DFT results

AgLaO2 (R-3m), ion: Ag, by: vacancy, directions: 1 | r²SCAN (on a learned potential's structures, which DFT didn't relax again where its forces were small, with any size correction from that potential's own relaxations) | migration barrier for vacancy-mediated Ag diffusion: 0.91 eV